Computed values

Within WC, HfAuGeSi (P4/nmm) (remark: doubtful: it includes the strain energy of another functional's geometry) is found to have a ΔE_f of -0.39 eV atom⁻¹.

Pb7S5Se2 (R-3m, #166) was studied in MS2 (remark: doubtful: it includes the strain energy of another functional's geometry), where its ΔE_f equals -0.54 eV atom⁻¹.

Within r2SCAN+D3(BJ), C13H10N4S5 (C2, #5) is found to have a ΔE_f of 0.10 eV atom⁻¹.

Cu6GeMg (P4/mmm, #123) was studied in GGA-PBEsol, where its ΔE_f equals -0.03 eV atom⁻¹.

Within GGA-PBEsol, Ba2N2Ni (I4/mmm, #139) is found to have a ΔE_f of -0.46 eV atom⁻¹.

CuPtRuTa (Pmmm, #47) was studied in RPA@r2SCAN, where its ΔE_f equals -0.39 eV atom⁻¹.

H6PbSr (R-3, #148) was studied in HSE06 hybrid DFT (remark: doubtful: it includes the strain energy of another functional's geometry), where its ΔE_f equals 0.21 eV atom⁻¹.

Within GGA-PBEsol, V2Ti3Hf2N7 (R3m) is found to have a ΔE_f of -1.65 eV atom⁻¹.

NiTa3W2 (P4/mmm, #123) was studied in optB88-vdW (remark: doubtful: it includes the strain energy of another functional's geometry), where its ΔE_f equals 0.07 eV atom⁻¹.

GaAl4AsSb4 (Imm2) was studied in PET-OMAD-S (machine-learned potential), where its ΔE_f equals -0.16 eV atom⁻¹.

Within MS-B86bl, B3In2N3P2 (I-4m2, #119) (remark: doubtful: it includes the strain energy of another functional's geometry) is found to have a ΔE_f of 0.11 eV atom⁻¹.

Hf3Rh2Ru (P4/mmm, #123) was studied in r2SCAN meta-GGA, where its ΔE_f equals -0.88 eV atom⁻¹.

Within MACE-MPA-0 (machine-learned potential), Al3CoPt2 (P4/mmm, #123) is found to have a ΔE_f of -0.83 eV atom⁻¹.

Al2Pd5U (I4/mmm, #139) was studied in GGA-PBEsol, where its ΔE_f equals -0.66 eV atom⁻¹.

Within r2SCAN meta-GGA, CuGeSiP3 (Cc) is found to have a ΔE_f of -0.21 eV atom⁻¹.

Within r2SCAN meta-GGA, NbAg (P4/mmm) is found to have a ΔE_f of 0.29 eV atom⁻¹.